Simulation summary

Within r2SCAN+rVV10, a surface In atom (bonded to 5 O, and to N of the adsorbate; 1.1 Å below the adsorbate-free surface's top heavy atom; one of 2 alike) beside the adsorbed product of the step O-H* + Ti(NMe2)4 → O-Ti(NMe2)3* + HNMe2 on In₂O₃(111) (bixbyite, hydroxylated, bridging OH: 3.4 nm⁻²) (coverage 0.56 per nm²) (remark: the product may have lower forms) is found to have a shortest In–O bond length of 2.13 Å, a longest In-O bond distance of 2.41 Å and a surface–adsorbate In–N bond length of 2.42 Å.